First-principles data

formula	symmetry	system	theory	remark	surface energy γ [J m⁻²]	measured
Ti3Ru2OsP3	Amm2	(102) surface	r²SCAN+rVV10	-	2.07	-
RbKPt	Pnma, No. 62	(0 1 1) slab	r²SCAN+rVV10	-	0.37	-
AgTe7	C2, No. 5	(2 0 -1) slab	r²SCAN+rVV10	-	0.24	-
CaSmFeO4	Aem2, No. 39	(0 1 0) slab	r²SCAN+U	-	1.10	-
NiPtS2	P42/m	(112) surface, no spin	r2SCAN	-	0.91	-
Ca2MgPd3	R-3m, No. 166	(01-15) slab	r2SCAN	-	1.04	-
wurtzite ZnSe	P63mc	(21-30) surface	r²SCAN+rVV10	-	0.52	ZnSe (F-43m): surface energy = 0.6 J/m² ((110) face, fracture energy, fracture experiments)
Na12Sr2Ca(CN2)9	P-3m1, No. 164	(12-31) slab	r2SCAN	perhaps lowered by a distortion	0.80	-
Rh2Te	Pnma, No. 62	(2 1 0) slab	PBEsol	perhaps lowered by a distortion	1.00	-
LuCu6Ta7O22	C2, No. 5	(2 0 -1) slab	r²SCAN+U	perhaps lowered by a distortion	1.04	-
RbTiF5	Imma, No. 74	(1 1 0) slab	r2SCAN	-	0.17	-
TiV2	P-3m1, No. 164	(10-11) slab	r²SCAN+rVV10	-	2.36	-
FeCoSi2	P21	(010) surface	r2SCAN	-	2.18	-
Ag2BeGeS4	I-4, No. 82	(1 2 1) slab	r2SCAN	-	0.51	-
WNiB2	Pmma, No. 51	(0 1 3) slab, non-spin-polarized	r2SCAN	-	2.57	-
WC-type ZrS	P-6m2	(20-21) surface	r²SCAN+rVV10	-	1.98	-
Cs4Al2O4(O2)	P-1	(31-1) surface	r2SCAN	-	0.51	-
Lu3YC3	R3c, No. 161	(13-41) slab	r2SCAN	may be polar	1.63	-
Li3Hg5Bi	P-62m, No. 189	(11-20) slab	PBEsol	-	0.53	-
Ta16CuGa7C4	R3m, No. 160	(0001) slab	r2SCAN	-	2.29	-
ZnInGaGeAs4	I-4, No. 82	(1 0 2) slab	r2SCAN	-	0.67	-
RbZn2Sb2	P-3m1, No. 164	(01-11) slab	r2SCAN	-	0.28	-
TlYTe4	P4/nmm	(111) surface	r²SCAN+rVV10	-	0.40	-
ordered MnGa0.5Al0.5Si	P4mm, No. 99	(1 1 0) slab, non-spin-polarized	r2SCAN	-	2.03	-